First-principles data

* trigonal barium lutetium hafnium oxide Ba2Lu2Hf2O9 (space group P3): DFT-HSE06 net spin moment 0.00 μB per atom
* monoclinic ordered BeBr0.5Cl1.5 (space group Pc): DFT-HSE06 net spin moment 0.00 μB per atom
* Cu3TaTe3S (space group R3m): DFT-r2SCAN net spin moment 0.00 μB per atom
* cubic lutetium oxychloride (space group P213): r2SCAN+rVV10 net spin moment 0.00 μB per atom
* hexagonal Eu-Hg compound EuHg3 (space group P63/mmc): DFT-r2SCAN net spin moment 1.79 μB per atom
* orthorhombic CrTiO3(OH) (space group Pmc21): r2SCAN+U net spin moment 0.00 μB per atom
* Y3RuAl3Si2 (space group P-62m): DFT-r2SCAN net spin moment 0.00 μB per atom
* orthorhombic PbTiGeO5 (space group Aem2): DFT-r2SCAN net spin moment 0.00 μB per atom